DFT results

With r²SCAN+rVV10, we obtain for an unsupported (001) nanosheet comprising 6 cationic layers of m-HfO2 (P21/c) (2×1 cell, bare, doped with 1 Nb for Hf and 1 N for O per 53 Å² cell, dopants in the second cation layer) (remark: not checked against measurements) a shortest distance from Nb to N of 1.92 Å and a mean change in the bond vectors far from the dopants of 0.01 Å.